Simulation summary

Task: estimate the ωB97X-D3(BJ) result for the transition state of the gas-phase oxidative addition Ir(acac)(CO)2 + SiH4 → IrH(SiH3)(acac)(CO)2 (singlet path; acac: acetylacetonate).
Answer: breaking silicon–hydrogen bond distance 1.60 angstrom, breaking-bond Si-H MBO 0.70, Ir-Si distance (forming bond) 2.58 angstrom, MBO of the forming Ir–Si bond 0.45, Ir-H distance (forming bond) 1.88 angstrom and MBO of the forming Ir–H bond 0.24

Task: estimate the harmonic transition-state theory on optB88-vdW//rev-vdW-DF2 result for bond scission in Mo(NH₂)(CO)₅* to give Mo(CO)₅* and NH₂* on a β-Mo₂N(001) slab terminated by Mo and N atoms (remark: the same calculation in rev-vdW-DF2 missed its lab check on barriers).
Answer: lg(k_fwd/s⁻¹) at 200 °C 3.3, lg(k_fwd/s⁻¹) at 300 °C 5.2, lg(k_fwd/s⁻¹) at 400 °C 6.5 and 300 °C reverse rate constant per site at unit coverages, log10(k/s⁻¹) -6.2